DFT results

PBEsol with a finer k-mesh on r2SCAN+rVV10 geometries gives a slab of Pca2_1 Hf0.5Zr0.5O2(111) in contact on both sides with the (111) surface of short-circuited platinum electrodes (6 cation planes thick, ordered alloy, fcc Pt strained to fit the film, abrupt single-domain model, polarization counted from cubic fluorite, with Si in place of all the outermost cations at its top interface) (remark: not checked against measurements; an electrode reconstructed; an energy is sensitive to the k-mesh) a Eup − E_down per unit area of 0.57 J m⁻².

PBEsol with a finer k-mesh on r2SCAN+rVV10 geometries gives a shorted capacitor of wurtzite Al0.67Sc0.33N (0001) on Mo(110) and under Ru(0001) (8 cation planes thick, ordered alloy with zigzag chains of the rarer cation, bcc Mo and hcp Ru strained to fit the film, abrupt single-domain model) (remark: not checked against measurements; an energy is sensitive to the k-mesh) a Eup − E_down per unit area of -0.54 J m⁻².

spin-polarized r2SCAN+rVV10 on geometries relaxed without spin predicts that (001)-oriented polar orthorhombic HfO2 (space group Pca2_1) between short-circuited titanium-terminated TiN(111) electrodes (8 cation planes thick, rock-salt TiN strained to fit the film, abrupt single-domain model, polarization counted from cubic fluorite, with 1 O removed for each outermost cation at its top interface) (remark: not checked against measurements; an energy is sensitive to spin) has a Eup − E_down per unit area of -0.08 J m⁻².

PBEsol with a finer k-mesh on r2SCAN+rVV10 geometries gives an orthorhombic (Pca2_1) Hf0.5Zr0.5O2(001) ferroelectric capacitor with W(110) electrodes at zero bias (N = 8 cation planes, ordered solid solution, bcc W coherently strained to the film, abrupt single-domain slab, P measured from cubic Fm-3m fluorite, one monolayer of Pt in place of the top electrode's first plane) (remark: not checked against measurements; an electrode reconstructed) a Eup − E_down per unit area of -1.02 J m⁻².

PBEsol with a finer k-mesh on r2SCAN+rVV10 geometries predicts that a short-circuited capacitor of tetragonal P4mm PbTiO3(001) with Ni-terminated NiAl(001) electrodes (16 cation-plane slab terminated by TiO2 at the bottom and PbO at the top, NiAl electrodes (CsCl structure type) strained in-plane to the film, abrupt interfaces, single-domain polarization) (remark: not checked against measurements) has a Eup − E_down per unit area of -0.54 J m⁻².

LDA on r2SCAN+rVV10 geometries gives an orthorhombic (Pca2_1) HfO2(001) ferroelectric capacitor with Mo(110) electrodes at zero bias (8 cation planes thick, bcc Mo strained to fit the film, abrupt single-domain model, polarization counted from cubic fluorite, with 1 O removed for each outermost cation at its top interface) (remark: not checked against measurements; an energy is sensitive to the k-mesh) a Eup − E_down per unit area of 0.34 J m⁻².

PBEsol with a finer k-mesh on r2SCAN+rVV10 geometries predicts that a slab of Pca2_1 Hf0.5Zr0.5O2(111) in contact on both sides with the (111) surface of short-circuited iridium electrodes (6 cation planes thick, ordered alloy, fcc Ir strained to fit the film, abrupt single-domain model, polarization counted from cubic fluorite, with 1/2 N added for each outermost cation at its top interface) (remark: not checked against measurements) has a Eup − E_down per unit area of -0.12 J m⁻².

PBEsol with a finer k-mesh on r2SCAN+rVV10 geometries predicts that (001)-oriented polar orthorhombic Hf0.5Zr0.5O2 (space group Pca2_1) between short-circuited titanium-terminated TiN(111) electrodes (8 cation planes thick, ordered alloy, rock-salt TiN strained to fit the film, abrupt single-domain model, polarization counted from cubic fluorite, with Al in place of the metal of the electrode's first plane at its top interface) (remark: not checked against measurements) has a Eup − E_down per unit area of 0.20 J m⁻².